Simulation summary

Formula	Space group	Case	Method	Remark	Result
Mg2CuAlSe4	I-42m, No. 121	+3% biaxial (100) strain at constant perpendicular cell length	SOGGA	-	energy relative to the unstrained structure 15.57 meV/atom; mean in-plane stress (negative in compression) 3.380 GPa
CaGa2SiN4	I-42m	-	r²SCAN	-	hole effective mass (harmonic mean over directions) 1.034 m₀
Ba4ZrSnO8	Cmmm, No. 65	-	SOGGA11-X	doubtful: it includes the strain energy of another functional's geometry	Ba2ZrO4–Ba2SnO4 mixing energy (I4/mmm endmembers as reference) -5.960 meV/atom
Be2Hg2SeS3	Pm	-	r²SCAN	-	D_calc 6.111 g/cm3; mean NN distance 2.243 Å; unit cell dimension a 6.326 Å; unit-cell edge length b 3.759 Å; c lattice constant 6.791 Å; β (conventional cell) 90.41 °
TaW2Mo5	I4/mmm, No. 139	-	PET-OMAD-S (machine-learned potential)	-	heat of formation -0.06 eV atom⁻¹
IrCu2	Immm, No. 71	-	MACE-MPA-0 (machine-learned potential)	-	lowest Γ-point phonon frequency excluding acoustic modes (imaginary reported as negative) 116.0 cm^-1
B4NAs2Sb	I-42m, No. 121	under 0.5 GPa pressure	r²SCAN	-	atomic volume 12.1 A^3/atom
CdMgSSe	P3m1	-	MACE-MPA-0 (machine-learned potential)	-	atomic volume 26.7 A^3/atom